Calculated properties

With DD-PBE0 on HSE06 geometries, we obtain for the point defect Cu_i in α-alumina (No. 167) (charge +2, spin 1/2, about Ci symmetry, nucleus: Al with 6 O at 1.82 to 2.07 Å, 3.7 Å from the atom with the most spin, mean of 4 alike) a quadrupole coupling constant C_Q(²⁷Al) of 3.18 MHz and a spin-up minus spin-down electron count in the atom's Voronoi cell of 0.002 electrons.
With PBEsol on HSE06 geometries, we obtain for a nearest-neighbor B_Al–Va_Al pair in 2H-aluminum nitride (charge 0, spin 3/2, about C1 symmetry, nucleus: Al with 4 N at 1.87 to 1.93 Å, 1.93 Å from the atom with the most spin) a quadrupole coupling constant C_Q(²⁷Al) of 4.27 MHz and a spin-up minus spin-down electron count in the atom's Voronoi cell of 0.001 electrons.